Simulation summary

Within r²SCAN+rVV10//rev-vdW-DF2, Ru(OH)F₄ adsorbed on the Ru (0001) facet (remark: the same calculation in rev-vdW-DF2 missed its lab check) is found to have a ΔEf [Ru(s), HF(g), H₂O(g), H₂(g) reference] of -1.12 eV. Within CCSD(T)-corrected RPA+rSE//r²SCAN+rVV10, adsorbed Mo(CO)₆ on β-Si₃N₄(0001) with surface densities of 6.0 nm⁻² OH and 6.0 nm⁻² NH (coverage 0.67 per nm², intact) (remark: not checked against measurements; the cluster correction is less sure than usual; the surface is metastable, as it has a lower form) is found to have an E_slab+ads − E_slab − E_ads,free of -0.60 eV. Within r2SCAN, a nitrogen vacancy (V_N) in N₂OSi₂ [Cmc2₁] (charge -1) (remark: the vacancy's electrons may be shared out unevenly) is found to have a Bader charge on a single Si atom at 1.2 Å from the defect centre of 2.40 e, a Bader charge on a single Si atom at 1.7 Å from the defect centre of 2.05 e, a Bader charge on a single Si atom at 1.8 Å from the defect centre of 1.90 e, a Bader charge on a single O atom at 2.5 Å from the defect centre of -1.64 e, a mean Bader charge per atom for 3 N atoms lying 2.7 Å from the defect center of -2.29 e and a Bader charge on a single O atom at 2.7 Å from the defect centre of -1.65 e. Within harmonic transition-state theory on r²SCAN+rVV10//rev-vdW-DF2, the elementary step *Al(N(CH₃)₂) + *H → *Al + *HN(CH₃)₂ on the Al/Co termination of CoAl(110) (remark: the same calculation in rev-vdW-DF2 missed its lab check on barriers; the saddle is only one stage's, and another may be higher; DFT didn't follow the whole path; the slab's lower magnetic state isn't used) is found to have a log10 of the forward reaction rate per site in s⁻¹ at unit coverages and 200 °C of -7.5, a log10 of the forward reaction rate per site in s⁻¹ at unit coverages and 300 °C of -4.0, a log10 of the forward reaction rate per site in s⁻¹ at unit coverages and 400 °C of -1.5 and a log10 of the reverse rate coefficient in s⁻¹ per surface site at 300 °C, for unit coverages of the reacting species of 7.9. Within ωB97M-V//r²SCAN+rVV10, the etch step (*Si)SiCl3 + Cl2(g) → *SiCl + SiCl4(g) (Cl2 breaking the last Si-Si back bond; once the site has reacted with 2 HCl) on Si(100)-(2×1):H with one H on each dimer atom (1.18 nm² cell) (remark: not checked against measurements) is found to have a reactant adsorption energy before reaction (negative means binding) of -0.24 eV and a reaction energy from the separated reactants to the separated products, at the best site found of -3.26 eV. A Zn atom (bonded to 3 O; to 4 O without the defect; 2.47 Å from the defect) at an O vacancy holding one H (charge -1; as H on metal; the missing O was bonded to 2 Ga and 2 Zn; nearest metals Ga at 1.8 Å, Zn at 2.5 Å, Ga at 2.9 Å, In at 3.3 Å and Zn at 3.5 Å) in amorphous InGaZnO4 of low density (5.24 g/cm³) was studied in LAK on r²SCAN geometries (remark: such values missed their lab check; a learned potential made the glass; it may ionize in a larger cell; metals trap two of the electrons, and in HSE06 such forms are almost never as stable as charge +1; includes a lasting rearrangement of the glass), where its ⁶⁷Zn quadrupolar coupling constant C_Q equals 53.4 MHz. Within scalar-relativistic ωB97M-V, an isolated Ti⁰–Se⁰ atom pair (lowest electronic state found, classical scattering by the repulsive part of the potential, by centre-of-mass energy) (remark: not checked against measurements) is found to have a momentum-transfer cross section at 100 eV of 3.92 Å², a momentum-transfer cross section at 300 eV of 2.37 Å², a momentum-transfer cross section at 1000 eV of 1.18 Å² and a momentum-transfer cross section at 3000 eV of 0.585 Å². Within r²SCAN + T-matrix and Boltzmann transport, a manganese substitutional on gallium (Mn_Ga) in wurtzite GaN [P6₃mc] (charge -1, 5 unpaired electrons, no free-carrier scattering, averaged over directions) (remark: this method missed its lab check on dopants that give free carriers; the defect's scattering is probably a little low; leaves out scattering by the defect's spin or reorientation) is found to have a defect density required to reduce the lattice thermal conductivity by 10% at 300 K of 2.3e+19 per cm³ and a defect density required to reduce the lattice thermal conductivity by 50% at 300 K of 3.2e+20 per cm³. cyclo-C(CH₂CH₃)CH₂CH₂CHCHCH_ads at the Mo(111) surface was studied in rev-vdW-DF2 (remark: this method missed its lab check), where its chemisorption or physisorption energy (negative if bound) equals -2.56 eV and its reaction energy of formation from gaseous CH₄ and gaseous H₂ equals 5.06 eV. the aqueous half-reaction [Co(NH3)4(H2O)2]³⁺ + e⁻ ⇌ [Co(NH3)4(H2O)2]²⁺ was studied in ωB97M-V/SMD//B3LYP-D4 with 12 explicit outer waters (remark: the method's mean absolute error on like measurements is 0.19 V), where its standard reduction potential vs. SHE equals 0.80 V. An In atom (bonded to 6 O at 2.13 to 2.28 Å) in amorphous In-Ga-Zn-O (In:Ga:Zn = 4:2:3) (defect-free, quenched sample 4) was studied in LAK on r²SCAN geometries (remark: such values missed their lab check, which had only other elements; a learned potential made the glass), where its ¹¹⁵In quadrupole coupling C_Q (eQV_zz/h) equals -129 MHz. Within RPA@PBEsol//r²SCAN+rVV10, SiCl₄ on fluorinated α-Al₂O₃(0001) with 15.3 bridging F/nm² (coverage 0.73 per nm², intact) (remark: not checked against measurements) is found to have an E_slab+ads − E_slab − E_ads,free of -0.22 eV.